formula	symmetry	case	functional	largest lasting magnetic moment of any d shell in the paramagnetic regime [μB]	highest instantaneous on-site magnetic moment of the d electrons [μB]
ZrHf₂C₂N	P3m1	substitutional Mo on the Hf site (next to 3 C and 3 N), 1 out of 8	PBEsol+DMFT	0.243	1.764
ZnNi₂Co	I4/mmm	neutral Co vacancy defect, supercell size: 32 atoms	PBEsol+DMFT	1.336	1.715
CuSbTe	Pnma	Fe substituting for Cu, 1 in 8	PBEsol+DMFT	2.832	2.939
K₂H₂VOF₅	C2/c	-	PBEsol+DMFT	1.969	2.093
Pt₆IrFe	I4/mmm	-	PBEsol+DMFT	2.821	2.995
Cu₂Ag₅Co₇	P3m1	-	PBEsol+DMFT	1.489	1.821
Fe₂Cu₂Sr₃As₄	P3̄m1	neutral Sr vacancy defect (next to 6 As, 3 Cu and 3 Fe), supercell size: 33 atoms	PBEsol+DMFT	2.584	2.803
H₄CoO₂Br₂	C2/m	substitutional I on the Br site, 1 out of 6	PBEsol+DMFT	2.858	2.884
RuTa₂ZrBa₄O₁₂	R3̄m	-	PBEsol+DMFT	0.032	1.051
NiCr₄InSe₈	I4̄m2	substitutional As on the Se site (next to 3 Cr and 1 Ni), 1 out of 16	PBEsol+DMFT	3.261	3.483
VMo₃Se₇Te	P3m1	substitutional As on the Se site (site 4 of 7), 1 out of 21	PBEsol+DMFT	0.577	1.875
chalcopyrite copper gallium sulfide	I4̄2d	substitutional Ti on the Ga site, x_Ti = 6.25%	PBEsol+DMFT	1.011	1.559